Calculated properties

[r²SCAN+rVV10] C4H12Cl2FeO4 (P21/c) (remark: without LO-TO splitting): highest optical phonon frequency at Γ = 3462 cm^-1
[r²SCAN+SOC] BeCdSe2 (No. 33), mobile electrons: Seebeck coefficient α for a doping density of 1e+18/cm³ at 300 K = -284 μV K⁻¹, Seebeck coefficient α for a doping density of 1e+19/cm³ at 300 K = -115 μV K⁻¹, Seebeck coefficient α for a doping density of 1e+20/cm³ at 300 K = -31 μV K⁻¹
[r²SCAN+rVV10] FeKSe2 (No. 15): first-neighbor distance r(Fe–Se) = 2.35 Å, first-neighbor distance r(K–Se) = 3.37 Å
[r²SCAN+SOC] CsAs3O8 (No. 15), p-type carriers: Seebeck coefficient α for a doping density of 1e+18/cm³ at 900 K = 746 μV K⁻¹, Seebeck coefficient α for a doping density of 1e+19/cm³ at 900 K = 547 μV K⁻¹, Seebeck coefficient α for a doping density of 1e+20/cm³ at 900 K = 349 μV K⁻¹, Seebeck coefficient α for a doping density of 1e+21/cm³ at 900 K = 151 μV K⁻¹